## half-Heusler VRuSb (space group F-43m, No. 216)
DFT (r2SCAN) results
largest longitudinal piezoelectric stress coefficient: 3.02 C/m²
largest longitudinal piezoelectric strain coefficient: 30.0 pC/N
largest longitudinal piezoelectric voltage coefficient: 53.0 mV m/N
largest piezoelectric shear coefficient: 52.0 pC/N
hydrostatic piezoelectric coefficient: 0.0 pC/N
largest coupling of a longitudinal thickness vibration: 8.0 %

## Ca3ZnO (space group Pm-3m), (110) surface
DFT (r2SCAN) results
work function: 2.7 eV